Simulation summary

An O atom (bonded to 1 In and 2 Ga; 3.31 Å from the defect) at an O vacancy holding two H (charge +2; as one H on metal and a hydroxyl; the missing O was bonded to 3 Zn; nearest metals Zn at 1.8 Å, Zn at 2.2 Å, Zn at 2.5 Å, Zn at 3.2 Å and In at 3.7 Å) in amorphous InGaZnO4 (cooled at 270 K/ps) was studied in HSE06 on r2SCAN geometries (remark: such values missed their lab check; a learned potential made the glass), where its quadrupole coupling C_Q of ¹⁷O equals 4.41 MHz.